Calculated properties

## ordered Hg0.25Zn0.75S (P3m1), (11-20) surface plane, 5.8 Å thick film
HSE06 results
surface energy σ: 0.36 J/m2

## Sr2AsI (R-3m), (11-20) surface plane, 18.2 Å thick film
PBEsol+D3 results
remark: doubtful: it includes the strain energy of another functional's geometry
surface energy σ: 0.82 J/m2

## TaCrGe (P-62m), (10-10) surface, 11.6 Å film
MACE-MPA-0 (machine-learned potential) results
surface energy σ: 2.08 J/m2

## LiVSi2O6 pyroxene, (001) surface plane, 7.4 Å thick film
r²SCAN results
surface energy σ: 1.50 J/m2

## SrInAlTe4 (P4/nbm), (100) surface plane, 8.2 Å thick film
r²SCAN results
surface energy σ: 0.20 J/m2

## Ba2Zr3O8 (C2/m), (110) surface, 11.5 Å film
HSE06 results
surface energy σ: 0.83 J/m2

## Nb2RhAu2 (Immm), (001) surface plane, 14.3 Å thick film
SevenNet-l3i5 (machine-learned potential) results
surface energy σ: 1.02 J/m2

## Ca4Ga2Al (R-3m), (10-11) surface plane, 4.4 Å thick film
PBEsol+D3(BJ) results
remark: doubtful: it includes the strain energy of another functional's geometry
surface energy σ: 0.99 J/m2

## Ca4N2ClI (R-3m), (11-20) surface plane, 7.4 Å thick film
HSE06 results
surface energy σ: 0.73 J/m2

## LaRhNiSi2 (I-4m2), (100) surface plane, 4.1 Å thick film
r²SCAN results
surface energy σ: 1.55 J/m2

## CaMoO4 (I41/amd), (110) surface plane, 10.4 Å thick film
PET-OMat-S (machine-learned potential) results
surface energy σ: 0.46 J/m2

## CaRuNiGa2 (I-4m2), (100) surface plane, 8.3 Å thick film
PBEsol results
surface energy σ: 1.55 J/m2

## CuPdBiSe3 (P212121), (001) surface, 13.3 Å film
HSE06 results
surface energy σ: 0.17 J/m2

## C54 TiGe2 (Fddd), (010) surface, 8.5 Å film
SevenNet-0 (machine-learned potential) results
surface energy σ: 0.78 J/m2

## YPt2Ge (P63/mmc), (11-20) surface plane, 10.8 Å thick film
HSE06 results
remark: doubtful: it includes the strain energy of another functional's geometry
surface energy σ: 1.40 J/m2

## Pd8AuSn6 (R-3), (11-20) surface plane, 7.8 Å thick film
HSE12s results
remark: doubtful: it includes the strain energy of another functional's geometry
surface energy σ: 1.12 J/m2